HSE gives a complex of a substitutional B impurity and a substitutional O impurity in C in Fd-3m, No. 227 (charge 0, spin 1/2, about Cs symmetry, nucleus: C with 4 C at 1.53 to 1.54 Å, 3.71 Å from the atom with the most spin, mean of 2 alike) a smallest-magnitude principal value of the ¹³C hyperfine tensor of 9.74 MHz, an A(¹³C) principal value (second largest in magnitude) of 9.92 MHz, an A(¹³C) principal value (largest in magnitude) of 14.0 MHz and a core-polarization correction to the ¹³C Fermi-contact hyperfine coupling of -0.89 MHz.
one-shot HSE06 on r²SCAN+rVV10 orbitals and geometries predicts that a free-standing (100) film of 6 cation layers cut from antipolar orthorhombic (Pbca) Hf0.5Zr0.5O2 (indexed on a 10.0 × 5.2 × 5.1 Å cell, Hf and Zr in alternate planes, with 1 × (O added as a peroxide) on each face per 27 Å² cell) (remark: not checked against measurements; the bare film is only metastable) has a chemisorption energy per O from O<sub>2</sub> as a peroxo species on the bare film (negative when favoured) of 0.260 eV and a shift in bulk-based ionization potential from the bare-slab value (averaged over both surfaces) of -0.01 eV.
r²SCAN ΔSCF on r²SCAN+rVV10 geometries predicts that an O atom (bonded to S) of intact adsorbed MeSO3H on adsorbate-free Co(0001) (at a coverage of 1.19/nm²) (remark: its lab check passed, but had no case like this; at best metastable, as a reacted form is lower) has an O 1s core-level binding energy relative to E<sub>F</sub> (calibrated against one experimental peak) of 532.18 eV.
HSE predicts that Se at the S site of monolayer GeS in its puckered, phosphorene-type phase (free-standing) (remark: the defect holds the carrier little better than the perfect sheet does; one charge is never the lowest in HSE06 (negative U); such values missed their lab check) has a charge-state transition level (0/-1) referenced to the VBM of 2.75 eV, a charge-state transition level (0/-1) under the CBM of -0.30 eV and a charge-state transition energy E(0/-1) on the absolute vacuum scale of -2.84 eV.
TASK gives a Ga dangling bond with three N back-bonds plus an added Br atom near the interface between SiO<sub>2</sub> and the polar faces of GaN (distance from interface 1 0.7 Å, within GaN, (0001) Ga-face in contact with SiO<sub>2</sub>) (remark: one site in one model; shallow levels aren't counted; a lower structure may be missing; the passivant doesn't stay bonded at the defect; the defect moves or rebonds away from this site) a stable charge state q at E<sub>F</sub> = E<sub>V</sub> (GaN) of 0.00 e and a q(E<sub>F</sub> = E<sub>CBM</sub>), GaN of -1 e.
HSE gives a complex of a Sc atom occupying a Ga lattice site and a N interstitial in GaN (charge 0, spin 1/2, about C1 symmetry, nucleus: N with 1 N at 1.34 Å, 1 Ga at 1.84 Å and 1 Sc at 2.01 Å, part of the defect and with the most spin) an isotropic hyperfine parameter A<sub>iso</sub> of ¹⁴N of 24.4 MHz, a ¹⁴N anisotropic hyperfine constant b (A∥ = a + 2b) of 31.4 MHz, an e²Qq/h (¹⁴N) of -4.18 MHz, a quadrupole asymmetry parameter of 0.09, a site spin magnetisation (Voronoi-cell integration) of 0.608 electrons and a spin-up minus spin-down s occupation in the atom's PAW sphere of 0.016 electrons.
GGA-PBEsol gives B3 (zinc blende) AlN substitutionally doped with 2.08 cation% Ca and 2.08 anion% O (fully relaxed, single Al<sub>47</sub>CaN<sub>47</sub>O SQS) (remark: not checked against measurements) an energy relative to the wurtzite phase of 49.9 meV per formula unit.
r²SCAN gives a periodically ordered alloy containing 1 Ti_W per 16 W lattice sites in W in Im-3m, No. 229 (W<sub>15</sub>Ti (Pm-3m), neutral cell, [100] uniaxial tension with lateral and shear stresses relaxed) a lateral strain ε<sub>lat</sub> parallel to [010] at 15% axial extension of -4.2 %, a lateral strain ε<sub>lat</sub> parallel to [010] at 16.4% axial extension of -4.7 %, a lateral strain ε<sub>lat</sub> parallel to [010] at 17.5% axial extension of -5.0 %, a lateral strain ε<sub>lat</sub> parallel to [010] at 18.8% axial extension of -5.5 % and a lateral strain ε<sub>lat</sub> parallel to [010] at 20% axial extension of -6.0 %.
r²SCAN+rVV10 predicts that AlN in the NaCl (B1) structure containing 16.7% beryllium and 16.7% titanium on the metal sites (fully relaxed, single Al<sub>32</sub>Be<sub>8</sub>Ti<sub>8</sub>N<sub>48</sub> SQS) has a V per cation of 16.72 Å3.
harmonic transition-state theory on r²SCAN+rVV10//rev-vdW-DF2 gives the reaction Ta((CH3)3CN)(N(CH3)2)2(NH2)* → Ta((CH3)3CN)(N(CH3)2)2* + NH2* on N-terminated ε-TaN(10-11) (remark: the same calculation in rev-vdW-DF2 missed its lab check on barriers; the barrier may be far too high, as the path may not begin at the reactant's lowest pose) a log10 k<sub>f</sub>(200 °C) in s⁻¹ of 3.9, a log10 k<sub>f</sub>(300 °C) in s⁻¹ of 5.6, a log10 k<sub>f</sub>(400 °C) in s⁻¹ of 6.8 and a log10 k<sub>b</sub> (s⁻¹ per site, unit coverages) at 300 °C of -6.2.
HSE06 ΔSCF predicts that a Zr atom (bonded to 6 O at 2.04 to 2.31 Å; 3.6 Å from the defect's centre; 3.6 Å into the amorphous ZrO2 from the interface) at an O vacancy (charge +2; 4.2 Å into the amorphous ZrO2 from the interface) in a stack of all-amorphous ZrO<sub>2</sub>-on-Al<sub>2</sub>O<sub>3</sub> stack (remark: atoms' shifts narrowly missed their lab check; one small model of the interface; includes a wider rearrangement of the stack; atoms move off their sites) has a Zr 3d core-electron binding energy shift (ΔCEBE), zeroed at the interior average of the amorphous ZrO<sub>2</sub> film without the defect of 0.39 eV.
PBE0-D3(BJ)//ωB97X-D3(BJ) gives the encounter complex of IrCl₃ and HN(CH₃)₂ in the gas-phase protolysis yielding Ir(N(CH₃)₂)Cl₂ and HCl (triplet spin state) (remark: not checked against measurements; strong spin-orbit coupling is left out) an enthalpy at 298 K with respect to the infinitely separated reactants of -190.9 kJ mol⁻¹.
PBE0-D3(BJ)//ωB97X-D3(BJ) gives the gas-phase dissociative electron attachment e⁻ + ScCl2(OSiMe3) → ScCl(OSiMe3) + Cl⁻ (remark: not checked against measurements) a 0 K thermochemical threshold energy of 1.69 eV.
r²SCAN with HSE06 band edges gives a Bi atom occupying a La lattice site in rhombohedral perovskite LaAlO<sub>3</sub> (growth conditions chosen to minimise the dopant's formation energy, chemical potentials of -1.56 eV (Bi) and -8.03 eV (La) referenced to the elements) (remark: not checked against measurements) a ΔE<sub>f</sub>(q = 0) with the Fermi energy at the VBM of 0.48 eV, a ΔE<sub>f</sub>(q = -1) with the Fermi energy at the VBM of 5.53 eV, a ΔE<sub>f</sub>(q = -2) with the Fermi energy at the VBM of 10.68 eV and a defect formation energy E^f for a mid-gap Fermi level of 0.48 eV.
r²SCAN on r²SCAN+rVV10 geometries predicts that a Ta atom (bonded to 5 N) of intact adsorbed Ta(NMe2)5 on clean C54 TiSi<sub>2</sub>(001) surface (at a coverage of 0.64/nm²) (remark: the thin slab distorts; the surface is metastable, as it has a lower form; at best metastable, as a reacted form is lower) has a Bader effective charge of tantalum in the ground state of 2.56 e.
r²SCAN+rVV10 gives (0001)-oriented wurtzite-type Al<sub>0.67</sub>Sc<sub>0.33</sub>N between Ru(0001) electrodes at zero bias (8 cation planes thick, ordered alloy with zigzag chains of the rarer cation, hcp Ru strained to fit the film, abrupt single-domain model, with 1/3 N added for each outermost cation at its top interface, polarized away from the top interface, at the interface that the polarization points away from) (remark: not checked against measurements) a N<sub>contacts</sub>/A for Al(film)–Ru(electrode) of 9.6 per nm², a minimum d(Al–Ru) across the interface (film Al, electrode Ru) of 2.92 Å and an average Al(film)–Ru(electrode) bond length of 3.05 Å.